[PBE] MnP, (001) film, about 9 Å thick (remark: doubtful: a missing or small moment may come from starting with too little spin, or none): density of states within about 0.2 eV of the Fermi level = 1.352 states/eV per atom
[RPBE] CoNiAl2(110) slab [No. 123], 6.0 Å thin film: density of states within about 0.2 eV of the Fermi level = 0.669 states/eV per atom
[PBE] Ti3S4 [P63/m], (0001) surface, 5.0 Å film: density of states within about 0.2 eV of the Fermi level = 0.870 states/eV per atom
[PBEsol] HfZr2N3(10-10) slab [No. 164], 11.1 Å thin film: density of states within about 0.2 eV of the Fermi level = 0.389 states/eV per atom
[PBEsol] NbSe2 [No. 194], 2D sheet, 1 ML: density of states within about 0.2 eV of the Fermi level = 0.871 states/eV per atom
[PBEsol] CoNiB2 [C2/m], (100) surface, 10.8 Å film: density of states within about 0.2 eV of the Fermi level = 0.555 states/eV per atom
[r2SCAN] Hf4CN3 [No. 12]: density of states within about 0.2 eV of the Fermi level = 0.253 states/eV per atom
[rVV10] LaFe2Si2(100) slab [No. 139], 8.1 Å thin film (remark: doubtful): density of states within about 0.2 eV of the Fermi level = 1.417 states/eV per atom
[LDA] B2 ScAg [Pm-3m], (110) surface, 12.2 Å film: density of states within about 0.2 eV of the Fermi level = 1.029 states/eV per atom
[vdW-DF] TaVP2(100) slab [No. 44], 8.1 Å thin film: density of states within about 0.2 eV of the Fermi level = 0.859 states/eV per atom
[PBE] CaNi2Si2 [No. 139]: density of states within about 0.2 eV of the Fermi level = 0.595 states/eV per atom
[LDA] ordered PdSn0.5Ge0.5(100) slab [No. 31], 7.1 Å thin film (remark: doubtful): density of states within about 0.2 eV of the Fermi level = 0.426 states/eV per atom
[PBE] bcc In: density of states within about 0.2 eV of the Fermi level = 0.447 states/eV per atom, mean Fermi velocity = 15.43 10⁵ m/s
[PBEsol] Ti5C2N3(100) slab [No. 12], 13.1 Å thin film: density of states within about 0.2 eV of the Fermi level = 0.445 states/eV per atom
[PBE] VW [Cmmm], (010) surface, 6.6 Å film: density of states within about 0.2 eV of the Fermi level = 1.123 states/eV per atom
[r2SCAN] TiTaC2(110) slab [No. 123], 13.3 Å thin film: density of states within about 0.2 eV of the Fermi level = 0.291 states/eV per atom